Simulation summary

Calculations on BaRh3Ga2 (space group P6/mmm) with r2SCAN meta-GGA yield an interband contribution to ε_2 at 3 eV of 7.7 and an interband contribution to ε_2 at 5 eV of 5.4.